Calculated properties

- Ba3MoO6 (C2/m, No. 12): DFT-LDA conduction-band effective mass 0.73 m0
- La2Rh4FeBi3 (P-4m2): N12 (remark: not the ground state) average volume per atom 21.5 Å³/atom